Simulation summary

Within PBE+U, Rb3NaCo2F8 (P-3m1) is found to have a magnetic moment per atom of 0.43 μ_B/atom. NiCoFe2 (P4/mmm, tetragonal) (biaxial ε_∥ = -1%, (100) plane) was studied in GGA-PBEsol, where its magnetic moment per atom equals 1.92 μ_B/atom. Within GGA-PBE, Ni9PtRuMn (P4mm, tetragonal) is found to have a magnetic moment per atom of 0.79 μ_B/atom. PdPtFe2 (Pmmm, orthorhombic) was studied in GGA-PBE, where its magnetic moment per atom equals 1.64 μ_B/atom. Within TPSS, NiPtCoMn (Pmm2, orthorhombic) is found to have a magnetic moment per atom of 1.54 μ_B/atom. Within PBE+D3(BJ), VWN2Se2 (P4/mmm) (+3% biaxial strain in the (001) plane, other dimensions held) is found to have a magnetic moment per atom of 0.23 μ_B/atom. Rh2EuAs2 (I4/mmm, tetragonal) (constrained to the EuFe2As2 lattice) was studied in r2SCAN meta-GGA, where its magnetic moment per atom equals 1.39 μ_B/atom. Co6Y2Ba4O13 (Fmmm, orthorhombic) was studied in PBE+U, where its magnetic moment per atom equals 0.00 μ_B/atom.